crystal & space group & case & method & work function [eV] \\
\hline
MoRh4 & I4/m, #87 & (110) face, 8.5 Å thick film & HSE06 & 4.47 \\
VP4 & - & (001) film, about 8 Å thick & r2SCAN & 5.15 \\
MgRh2Zn2 & P4/mbm, #127 & (100) face, 6.9 Å thick film & r2SCAN & 4.32 \\
SrMgAu & Pnma, #62 & (001) face, 17.8 Å thick film & r2SCAN & 2.48 \\
BaLaPd2Ga2 & - & (11-20) film, about 9 Å thick, with Pb for the outermost Ga & WC & 3.10 \\
Rh3In4 & R-3m, #166 & (0001) face, 21.7 Å thick film & r2SCAN+SOC & 4.40 \\
RhAuIn4 & - & (101) film, about 7 Å thick ({111} on the underlying cubic axes) & v2-sregTM & 4.14 \\
SrMnPdAs2 & I-4m2, #119 & (100) face, 4.2 Å thick film & r2SCAN & 4.49 \\